Calculated properties

BCl3 adsorbed on AlN(0001), with OH on three in four of the top Al atoms and H2O on the rest (coverage 1.00 per nm², intact) was studied in HSE06-D3//r2SCAN+rVV10 (remark: not checked against measurements; the slab has an unscreened polarization field; the surface is metastable, as it has a lower form; a bond of the surface opens), where its energy of adsorption, negative when adsorption is favorable equals -2.04 eV.
Al(CH₃)₃ on Al/Rh-terminated RhAl(110) with 15.8 preadsorbed Rh atoms per nm² (simulation cell of 1.01 nm² in the surface plane) was studied in optB88-vdW//rev-vdW-DF2 (remark: the same calculation in rev-vdW-DF2 missed its lab check on clean surfaces; a bond is so stretched that an adsorbate may be little more than its pieces; an adsorbed state may be short-lived; it may split as it lands), where its Ead (negative = bound) equals -2.49 eV and its shift in adsorption energy vs. the clean surface (positive if weaker) equals -1.07 eV.
atomic F adsorbate on Si-terminated tetragonal WSi₂(112) with a preadsorbed F density of 16.9 per nm² (simulation cell of 1.24 nm² in the surface plane) was studied in RPBE//rev-vdW-DF2 (remark: the same calculation in rev-vdW-DF2 missed its lab check on clean surfaces; the surface itself rearranges; the layer rearranges into a lower form than its reference; the layer has a lower arrangement that the search missed; may include a further rebuilding of the surface), where its Ead (negative = bound) equals -3.78 eV and its shift in adsorption energy vs. the clean surface (positive if weaker) equals 1.48 eV.
Within optB88-vdW//rev-vdW-DF2, Ru(Me-amd)2(CO)2 adsorbed on Al-terminated RuAl(100) precovered with 22.3 Ru per nm² (1.61 nm² cell, Me-amd: N,N'-dimethylacetamidinate) (remark: the same calculation in rev-vdW-DF2 missed its lab check on clean surfaces; an adsorbed state may be short-lived; the search may have missed a lower arrangement of the layer) is found to have an Ead (negative = bound) of -6.54 eV.
Within optB88-vdW//rev-vdW-DF2, NiCp(NO) adsorbed on Ni-terminated δ-Ni2Si(100) (axes b < a < c) precovered with 13.4 Si per nm² (simulation cell of 1.05 nm² in the surface plane) (remark: the same calculation in rev-vdW-DF2 missed its lab check on clean surfaces; an adsorbed state may be short-lived) is found to have an Ead (negative = bound) of -2.96 eV.
Within RPBE//rev-vdW-DF2, HCOOH adsorbed on Mo(110) precovered with 1.7 (CH3)3CN per nm² (1.75 nm² cell) (remark: the same calculation in rev-vdW-DF2 missed its lab check on clean surfaces) is found to have an Ead (negative = bound) of -0.64 eV.
Within ωB97M-V//r2SCAN+rVV10, bare m-HfO₂(1̄11) with adsorbed NH (molecular adsorption, coverage 0.76 nm⁻²) (remark: not checked against measurements) is found to have an energy of adsorption, negative when adsorption is favorable of -2.42 eV.
InMe3 adsorbed on α-quartz SiO2(0001) with 9.7 F per nm² (molecular adsorption, coverage 0.70 nm⁻²) was studied in rev-vdW-DF2//r2SCAN+rVV10 (remark: not checked against measurements), where its energy of adsorption, negative when adsorption is favorable equals -0.32 eV.